crystal, space group, functional, result
NaGaTeSe, Cc, r²SCAN+rVV10, occupied Te 5p band center relative to the valence band maximum -1.57 eV; Se 4p electron count per atom (filled states) 4.7; occupied Se 4p band center relative to the valence band maximum -2.11 eV
K3NaTl2Cl6, C2/m, r²SCAN+rVV10, occupied Cl 3p band center relative to the valence band maximum -1.59 eV
KSbS2, "P2/c, No. 13", r²SCAN+rVV10, occupied S 3p band center relative to the valence band maximum -1.94 eV
RbK2PaI8 (rubidium potassium protactinium iodide), "P2/m, No. 10", r²SCAN+rVV10, occupied Pa 5f band center relative to the valence band maximum -2.06 eV; I 5p electron count per atom (filled states) 5.3; occupied I 5p band center relative to the valence band maximum -2.00 eV
La3NiGeS7, "P1, No. 1", r²SCAN, occupied Ge 4s band center relative to the valence band maximum -10.84 eV; Ge 4p electron count per atom (filled states) 2.1; S 3p electron count per atom (filled states) 4.6; occupied S 3p band center relative to the valence band maximum -3.17 eV
TlCrCl3 (thallium chromium chloride), "Pnma, No. 62", r²SCAN+U+rVV10, occupied Cl 3p band center relative to the valence band maximum -3.95 eV
Tl3BrCl2, "Immm, No. 71", r²SCAN+rVV10, occupied Cl 3p band center relative to the valence band maximum -2.37 eV
Ag2Al2TeS3, C2, r²SCAN, occupied Te 5p band center relative to the valence band maximum -1.96 eV; S 3p electron count per atom (filled states) 4.8; occupied S 3p band center relative to the valence band maximum -3.17 eV
Tl3LaPu2Te6 (thallium lanthanum plutonium telluride), "C2/m, No. 12", r²SCAN+rVV10, occupied Te 5p band center relative to the valence band maximum -1.98 eV
Na2AgSbI6, "R3, No. 146", r²SCAN+rVV10, occupied I 5p band center relative to the valence band maximum -1.94 eV
LiBaGaAs2, C2/m, r²SCAN, occupied As 4s band center relative to the valence band maximum -10.31 eV; As 4p electron count per atom (filled states) 4.3; occupied As 4p band center relative to the valence band maximum -2.15 eV
MnSbSe2Br, "Pnma, No. 62", r²SCAN+rVV10, occupied Se 4p band center relative to the valence band maximum -2.84 eV; Br 4p electron count per atom (filled states) 5.6; occupied Br 4p band center relative to the valence band maximum -2.92 eV
KBa2USe5 (potassium barium uranium selenide), "Immm, No. 71", r²SCAN+rVV10, occupied U 5f band center relative to the valence band maximum -1.01 eV; Se 4p electron count per atom (filled states) 4.8; occupied Se 4p band center relative to the valence band maximum -1.79 eV
NaSnVCl6 (sodium tin vanadium chloride), "P-31c, No. 163", r²SCAN+U+rVV10, occupied Cl 3p band center relative to the valence band maximum -2.74 eV
K2Ce2SnSe6 (potassium cerium tin selenide), "C2/m, No. 12", r²SCAN+rVV10, occupied Sn 5s band center relative to the valence band maximum -5.06 eV; Sn 5p electron count per atom (filled states) 1.7; Se 4p electron count per atom (filled states) 4.6; occupied Se 4p band center relative to the valence band maximum -1.96 eV
GaSeS, "P1, No. 1", r²SCAN+rVV10, occupied S 3p band center relative to the valence band maximum -3.16 eV
wurtzite-stannite Cu2MnSiSe4, -, r²SCAN, occupied Se 4p band center relative to the valence band maximum -3.79 eV
Cs2AgTaSe4 (cesium silver tantalum selenide), "Fddd, No. 70", r²SCAN+rVV10, occupied Se 4p band center relative to the valence band maximum -1.88 eV
CuMgPuSe3 (copper magnesium plutonium selenide), "P21/m, No. 11", r²SCAN, occupied Se 4p band center relative to the valence band maximum -3.26 eV
C26H34Br4Ru2, P-1, r²SCAN+rVV10, occupied Br 4p band center relative to the valence band maximum -1.95 eV
TlAg2RuCl8 (thallium silver ruthenium chloride), "P2/m, No. 10", r²SCAN+rVV10, occupied Ru 4d band center relative to the valence band maximum -2.90 eV; Cl 3p electron count per atom (filled states) 5.4; occupied Cl 3p band center relative to the valence band maximum -3.67 eV
KCeTeBr2, "Cmcm, No. 63", r²SCAN+rVV10, occupied Te 5s band center relative to the valence band maximum -10.48 eV; Te 5p electron count per atom (filled states) 4.6; occupied Te 5p band center relative to the valence band maximum -2.00 eV; Br 4p electron count per atom (filled states) 5.5; occupied Br 4p band center relative to the valence band maximum -2.86 eV
Rb2KCeBr6 (rubidium potassium cerium bromide), "P21/c, No. 14", r²SCAN+U, occupied Ce 4f band center relative to the valence band maximum -0.19 eV; Br 4p electron count per atom (filled states) 5.6; occupied Br 4p band center relative to the valence band maximum -2.22 eV
TlIBr, "I4/mmm, No. 139", r²SCAN+rVV10, occupied Br 4p band center relative to the valence band maximum -1.61 eV